{"compound": "NiCu3", "space_group": "I4/mmm", "system": "(100) surface, 8.9 Å film", "method": "r²SCAN", "E_vac − EF [eV]": 4.71}
{"compound": "orthorhombic ordered Zr0.5Ti0.5Si0.5Ge0.5Te", "space_group": "Pmm2, #25", "method": "GGA-PBEsol", "polycrystalline shear wave velocity [km s⁻¹]": 2.798, "elastic-constant Debye temperature TD [K]": 340.2}
{"compound": "tetragonal silica (SiO2)", "space_group": "I-42d, #122", "system": "Pt atom occupying a Si lattice site, 1-in-16 replacement", "method": "HSE", "remark": "doubtful: it includes the strain energy of another functional's geometry", "substitution energy E_sub [eV]": 11.23}
{"compound": "rhombohedral ordered Ca3Si0.5Ge0.5N3", "space_group": "R3, #146", "method": "LDA", "CBM effective mass [mₑ]": 1.23}
{"compound": "rhombohedral NiGeO3(0001)", "space_group": "R-3, #148", "system": "13.6 Å thick film", "method": "HSE", "mean nearest-neighbour distance [Å]": 1.886, "extent of the slab's atomic coordinates along the surface normal [Å]": 12.25, "minimum interatomic distance [Å]": 1.848}
{"compound": "cubic Ca3PBr3", "space_group": "Pm-3m, #221", "method": "LDA", "longitudinal wave speed cL in a polycrystal [km s⁻¹]": 4.881, "polycrystalline shear wave velocity [km s⁻¹]": 2.846, "elastic-constant Debye temperature TD [K]": 314.2}
{"compound": "hexagonal GaV2C", "space_group": "P6_3/mmc, #194", "system": "Fe atom occupying a vanadium lattice site, 1-in-16 replacement", "method": "MACE-MPA-0 (machine-learned potential)", "substitution energy E_sub [eV]": 1.56}
{"compound": "MnYSiN", "system": "thin film exposing the (100) face, thickness t ≈ 7 Å (ordered-cell indices)", "method": "HISS", "total magnetic moment per atom [μ_B/atom]": 0.92}
{"compound": "orthorhombic V3B4(010)", "space_group": "Immm, #71", "system": "6.0 Å thick film", "method": "HSE", "calculated band-gap energy [eV]": 0.00}
{"compound": "Zn4AgNi", "system": "thin film exposing the (100) face, ~13 Å thick ({001} of the parent tetragonal lattice), outermost Zn replaced by Cd", "method": "LDA", "calculated band-gap energy [eV]": 0.00}
{"compound": "rhombohedral Sn2VNb4(0001)", "space_group": "R-3m, #166", "system": "13.1 Å thick film", "method": "LDA", "remark": "doubtful: it includes the strain energy of another functional's geometry", "surface energy [J m-2]": 2.86}
{"compound": "Hf5RhSb2", "space_group": "I4/mcm", "system": "(101) surface, 9.8 Å film", "method": "HSE", "calculated band-gap energy [eV]": 0.00}
{"compound": "orthorhombic RhIrLaAs2", "space_group": "Cmme, #67", "system": "Si atom occupying an As lattice site (4-fold site), 1-in-12 replacement", "method": "PET-MAD-S 1.6 (machine-learned potential)", "substitution energy E_sub [eV]": -0.52}
{"compound": "hexagonal SnAuHf4N2(11-20)", "space_group": "P-6m2, #187", "system": "8.1 Å thick film", "method": "GGA-PBEsol", "calculated band-gap energy [eV]": 0.00}
{"compound": "Sb4S3SeTe2", "space_group": "R3m", "system": "I substituting for S (site 2 of 3), 16.7% I", "method": "PBEsol0", "remark": "doubtful", "total spin moment ms of the cell [Bohr magnetons]": 1}
{"compound": "tetragonal Sn3Pd4Sr2As", "space_group": "P-4m2, #115", "system": "neutral native Sr interstitial, 30-atom supercell, referenced to the pure elements", "method": "HSE", "remark": "doubtful: it includes the strain energy of another functional's geometry", "defect formation enthalpy ΔHf [eV]": 2.37}